cubic GaAs, defect pair of a missing arsenic atom and a silicon-for-gallium substitution (VAs–SiGa), net spin 0 μB at charge +2 and 1 μB at charge +1, in a metastable form at charge +2 / DFT-HSE06 (remark: one charge is never the lowest (negative U); the pair isn't bound at some charges) / trap level E$_{t}$ − E$_{v}$ (2+/+) 0.65 eV / trap depth E$_{c}$ − E$_{t}$ (2+/+) 0.69 eV
interstitial C at the Σ9 (221)[1-10] symmetric tilt grain boundary in fluorite CoSi2, 0.79 solute atoms per nm² / DFT-r2SCAN / shortest C-Si contact 1.83 Å / shortest C-Co contact 1.89 Å / Q$_{Bader}$ of solute C -2.36 e / grain boundary expansion relative to the clean boundary, measured along the boundary normal 0.04 Å
β-Si3N4(0001) with 6.0 NH2 and 6.0 NH per nm², O atom (bonded to C and Ti; accepting an H bond from N; one of 4 alike) of intact adsorbed Ti(OiPr)4, coverage 0.67 per nm² / HSE06 ΔSCF on r2SCAN+rVV10 geometries (remark: its lab check passed, but had no case like this) / O 1s binding energy (referenced to the vacuum level of the adsorbate-free surface, calibrated to one measured line) 534.83 eV
the reaction Ti(CH2)(CH3)* → Ti(CH3)* + CH2* on N/Ti-terminated TiN(100) / rev-vdW-DF2 / d$_{TS}$(Ti-C), breaking bond 3.07 Å / magnitude of the TS imaginary frequency with the slab atoms held fixed 356 1/cm / total net Bader charge of the adsorbed species in the TS geometry 0.17 e / zero-point energy contribution to the forward activation barrier 0.01 eV
oxygen interstitial in a TiN(001)/amorphous HfO$_{2}$/TiN(001) sandwich with 5.2 additional oxygen atoms per nm², 1.5 Å from the electrode's outer plane at interface 1, 8.6×10¹³ per cm² / DFT-HSE06 (remark: one site in one model; includes another atom's leaving its site) / ΔN$_{Bader}$ of the electrode due to the defect (positive for electrons gained) -1.57 / atoms-in-molecules (AIM) net charge on the oxygen atom -1.18 e
reaction H2* → 2 H* on Mo/N-terminated β-Mo2N(001) / harmonic transition-state theory on RPBE//rev-vdW-DF2 / 200 °C forward rate constant, log10(k/s⁻¹) 12.4 / 300 °C forward rate constant, log10(k/s⁻¹) 12.6 / 400 °C forward rate constant, log10(k/s⁻¹) 12.7 / log10 of the reverse rate coefficient in s⁻¹ per surface site at 300 °C, for unit coverages of the reacting species 8.9 / common logarithm of the reaction probability per molecule striking the surface from the gas at 300 °C -0.4
Ru(0001)-(2×2) with 0.25 ML of O in hcp sites, surface Ru atom (bonded to 9 Ru, and to O of the adsorbate; 1.2 Å below the adsorbate-free surface's top heavy atom) beside intact adsorbed EtOH, coverage 0.99 per nm² / r2SCAN on r2SCAN+rVV10 geometries / atoms-in-molecules (AIM) charge on Ru in the ground state 0.15 e / Bader charge on core-ionised Ru, counting the hole's positive charge -0.14 e
8-formula-unit perovskite CaTiO$_{3}$ cell containing 1 Ca in place of Ti and 1 vacant O site, lowest arrangement found, stress-free, space group P1, pseudocubic axes a ≤ b ≤ c / DFT (LDA) (remark: not checked against measurements; includes local shifts around the defects) / average polar shift of Ti in the a direction 0.060 Å / mean polar off-centring of titanium along the b axis 0.001 Å / mean Ti polar displacement ⟨u$_{c}$⟩ 0.031 Å
adsorbate-free W(110) surface, ordered monolayer of the phosphonic acid C8H19O3P (R-PO(OH)2 → RPO3* + H2, R = octyl), 4.72 molecules per nm², 1 per cell / optB88-vdW on rev-vdW-DF2 geometries (remark: this kind of calculation missed its lab check; such changes were mostly too negative; noisy by about 0.05 eV) / work-function modification Δϕ due to the coating -1.67 eV
m-HfO$_{2}$, nitrogen interstitial (N$_\text{i}$), net spin 0 μB at charge +1 and 1 μB at charge 0, in a metastable form at charge +1 / DFT-HSE06 (remark: a lower electronic state was found; the host also self-traps holes; such energies were too low in their lab check) / vertical luminescence energy for valence-band hole capture, initial defect charge 0 0.30 eV
reaction Mo(CH2CHCH2)Cp(CO)2* + H* → Mo(CH2CHCH2)(CO)2* + CpH* on Mo(110) precovered with 4.6 H per nm², 1.75 nm² cell / r2SCAN+rVV10//rev-vdW-DF2 (remark: the same calculation in rev-vdW-DF2 missed its lab check on clean surfaces' barriers; a bond is so stretched that an adsorbate may be little more than its pieces; an adsorbed state may be short-lived; the barrier may be far too high, as the path may not begin at the reactant's lowest pose; the barrier may be too low, as DFT didn't follow the whole path; DFT didn't follow the whole path) / activation energy E$_{a}$ (reference: reactants adsorbed separately) 3.18 eV
bare Co(0001), surface Co atom (bonded to 9 Co, and to O of the adsorbate; 0.2 Å above the adsorbate-free surface's top heavy atom) beside intact adsorbed iPrOH, coverage 1.19 per nm² / r2SCAN on r2SCAN+rVV10 geometries / atoms-in-molecules (AIM) charge on Co in the ground state 0.17 e / Bader charge on core-ionised Co, counting the hole's positive charge 0.05 e / m$_{spin}$ at the Co site (ground state) 1.88 μ_B / Co local spin moment in the core-ionized state 0.58 μ_B